Q: What does GFN1-xTB (tight binding) give for a V_Si^0 center (site 2 of 5) in C7Si5 (#25) (48-atom host supercell)?
A: The D(E) averaged from about 0.4 eV below to about 0.4 eV above E_F is 0.032 states/eV per atom.

Q: What does DFT (PBEsol) give for a Mn_i^0 center in CaF6Mn (#149) (24-atom host supercell)?
A: The total magnetization of the cell is 16 Bohr magnetons and the maximum local spin moment is 3.974 Bohr magnetons.